We ran N12 on BaZn$_2$Al [R$\bar{3}$m, #166] and found that its electronic density of states near the Fermi level (within about 0.4 eV) is 0.622 states/eV per atom.
When the (11-20) surface of Ca2Cu2AsSb [P-6m2] (8.6 Å film) is calculated with HSEsol (remark: doubtful: this k-mesh is coarse for a metal), the ionisation energy is 4.25 eV.